DFT results

Pt4NiCu4 in I4/mmm, (001) surface, 5.5 Å film / LDA / work function φ 5.3 eV
TiNiSnS3, Bi substituting for Sn in a sheet, 1 in 6 / optB86b-vdW (remark: doubtful) / work function φ 4.5 eV